Computed values

* interstitial H near the interface of pseudomorphic Si0.5Ge0.5 on Si(001), 7.4 Å into the Si0.5Ge0.5 from interface 1, bonded to 1 Ge + 1 Si at charge +1, bonded to 1 Si at charge -1: HISS (remark: one site in one model; the same calculation in HSE06 missed its lab check) trap energy ET − EV for the +1/-1 transition, with respect to the Si0.5Ge0.5 valence band 0.45 eV
* H interstitial at the SiO2/Si0.5Ge0.5(001) interface (Si0.5Ge0.5 strained to Si), 5.6 Å deep in the amorphous SiO2 measured from interface #1, number of bonds: 1 to O for charge +1 e, 1 to Si for charge -1 e: HISS (remark: one site in one model; one charge is only metastable; the same calculation in HSE06 missed its lab check) trap energy ET − EV for the +1/0 transition, with respect to the Si0.5Ge0.5 valence band 1.16 eV
* a Si dangling bond (backed by two Si and one Ge) near the interface of HfO2/SiO2 on Si0.5Ge0.5(001) strained to Si, 0.6 Å into the Si0.5Ge0.5 from interface 1, the upper (001) face of Si0.5Ge0.5 against SiO2: HSE06 hybrid DFT (remark: one site in one model; this method failed its lab check on Si and SiC) trap energy ET − EV for the 0/-1 transition, with respect to the Si0.5Ge0.5 valence band 0.30 eV, EC − Et (0/-1, Si0.5Ge0.5) 0.44 eV, thermodynamic charge-state transition energy (0/-1) measured from the valence band top of amorphous SiO2 4.79 eV, Ec − E(0/-1), amorphous SiO2 2.68 eV, thermodynamic charge-state transition energy (0/-1) measured from the valence band top of amorphous HfO2 4.01 eV, Ec − E(0/-1), amorphous HfO2 1.55 eV